Simulation summary

We ran HSE on monoclinic (P21/c) Hf0.5Zr0.5O2 with Lu on 12.5% of the cation sites and Nb on 12.5% of the cation sites (stress-free, one quasi-random Hf12Zr12Lu4Nb4O64 cell) and found that its mean static permittivity (at fixed strain) is 19.5, its lowest principal static permittivity (at fixed strain) is 16.0, its middle principal static permittivity (at fixed strain) is 20.1 and its highest principal static permittivity (at fixed strain) is 22.3. We ran GGA-PBEsol on a (110) superlattice of perovskite SrTiO3 and LaAlO3 (3 and 1 cation planes in turn, stress-free, space group Pmma, pseudocubic axes a ≤ b, single domain at 0 K and fixed strain) (remark: the same calculation in r2SCAN+rVV10 missed its lab check; its symmetry isn't settled; omits the quantum motion that keeps real SrTiO3 non-polar) and found that its mean static permittivity is 132, its static permittivity normal to the layers is 108, its static permittivity along a is 93.5, its static permittivity along b is 93.5 and its static permittivity along c is 208. When charge-compensated Mg-doped tetragonal HfO2 (P42/nmc) with Mg on 6.25% of cation sites and vacancies on 3.12% of O sites (clamped to the polar phase's (111) plane at 0% biaxial strain, in its own lowest orientation, one quasi-random Hf30Mg2O62 cell) is calculated with r²SCAN (remark: the same calculation in r2SCAN+rVV10 missed its lab check; the tetragonal cell is distorted, and is tetragonal only on average), the mean static permittivity (at fixed strain) is 49.3, the static permittivity normal to the film (at fixed strain, with its fourfold axis at about 55° to the film's normal) is 50.2, the lowest principal static permittivity (at fixed strain) is 19.1, the middle principal static permittivity (at fixed strain) is 34.5 and the highest principal static permittivity (at fixed strain) is 94.2. We ran LDA on perovskite-phase NaNbO3 (stress-free, space group R3c, pseudocubic axes a ≤ b ≤ c, single domain at 0 K and fixed strain) (remark: the same calculation in r2SCAN+rVV10 missed its lab check; functionals give different space groups; the cell is polar, so this may be a frozen ferroelectric's response) and found that its mean static permittivity is 51.8, its static permittivity along a is 51.5, its static permittivity along b is 51.9 and its static permittivity along c is 51.9. We ran GGA-PBEsol on Y/Al co-doped CaTiO3 perovskite (1 Y replacing Ca and 1 Al replacing Ti per 8 f.u.) (one quasi-random cell, stress-free, space group P1, pseudocubic axes a ≤ b ≤ c, single domain at 0 K and fixed strain) (remark: the same calculation in r2SCAN+rVV10 missed its lab check; the cell is polar, so this may be a frozen ferroelectric's response; r2SCAN+rVV10 overestimates undoped CaTiO3's permittivity) and found that its mean static permittivity is 134, its static permittivity along a is 171, its static permittivity along b is 126 and its static permittivity along c is 106. We ran r²SCAN on silicon-doped tetragonal-phase Hf0.5Zr0.5O2 (P42/nmc), doping level 6.25% of cation sites (clamped to the polar phase's (001) plane at -1% biaxial strain, in its own lowest orientation, one quasi-random Hf15Zr15Si2O64 cell) (remark: the same calculation in r2SCAN+rVV10 missed its lab check; the tetragonal cell is distorted, and is tetragonal only on average) and found that its mean static permittivity (at fixed strain) is 30.5, its static permittivity normal to the film (at fixed strain, with its fourfold axis in the film's plane) is 34.9, its lowest principal static permittivity (at fixed strain) is 19.2, its middle principal static permittivity (at fixed strain) is 33.8 and its highest principal static permittivity (at fixed strain) is 38.4. We ran GGA-PBEsol on Dy-doped monoclinic ZrO2 (P21/c) with Dy on 6.25% of cation sites and charge-compensating vacancies on 1.56% of O sites (stress-free, one quasi-random Zr30Dy2O63 cell) and found that its mean static permittivity (at fixed strain) is 20.2, its lowest principal static permittivity (at fixed strain) is 17.1, its middle principal static permittivity (at fixed strain) is 20.8 and its highest principal static permittivity (at fixed strain) is 22.7. We ran r²SCAN on manganese-doped HfO2 in the polar Pca2_1 phase, Mn on 3.12% of cation sites with compensating V_O on 1.56% of O sites (stress-free, one quasi-random Hf31MnO63 cell) and found that its mean static permittivity (at fixed strain) is 21.4, its static permittivity along the long axis a (at fixed strain) is 19.1, its static permittivity along b (at fixed strain) is 22.9 and its static permittivity along the polar axis c (at fixed strain) is 22.3. We ran r2SCAN+rVV10 with PBEsol's Born charges and ε∞ on perovskite CaTiO3 with 2 N for O and 1 O vacancy in 8 formula units (lowest arrangement found, stress-free, space group P1, pseudocubic axes a ≤ b ≤ c, single domain at 0 K and fixed strain) (remark: this method missed its lab check; the cell is polar, so this may be a frozen ferroelectric's response; r2SCAN+rVV10 overestimates undoped CaTiO3's permittivity) and found that its mean static permittivity is 139, its static permittivity along a is 95.7, its static permittivity along b is 113 and its static permittivity along c is 207. When silicon-substituted P21/c HfO2 (6.25% of cation sites) with the dopants filling adjacent cation planes in turn, the planes stacked along the polar phase's b axis (stress-free, Hf30Si2O64 cell) is calculated with r²SCAN, the mean static permittivity (at fixed strain) is 17.3, the lowest principal static permittivity (at fixed strain) is 14.4, the middle principal static permittivity (at fixed strain) is 17.5 and the highest principal static permittivity (at fixed strain) is 19.8. We ran GGA-PBEsol on zinc-doped ZrO2 in the polar Pca2_1 phase, Zn on 3.12% of cation sites with compensating V_O on 1.56% of O sites ((111) film at 0% biaxial strain, one quasi-random Zr31ZnO63 cell) (remark: not checked against measurements) and found that its mean static permittivity (at fixed strain) is 26.5, its static permittivity normal to the film (at fixed strain) is 26.7, its mean optical permittivity is 5.46, its static permittivity along the long axis a (at fixed strain) is 22.4, its static permittivity along b (at fixed strain) is 28.5 and its static permittivity along the polar axis c (at fixed strain) is 28.5. When lanthanum and niobium co-doped ZrO2, monoclinic P21/c polymorph, 12.5% and 12.5% of cation sites respectively (stress-free, one quasi-random Zr24La4Nb4O64 cell) is calculated with LDA, the mean static permittivity (at fixed strain) is 22.7, the lowest principal static permittivity (at fixed strain) is 17.9, the middle principal static permittivity (at fixed strain) is 23.8 and the highest principal static permittivity (at fixed strain) is 26.5.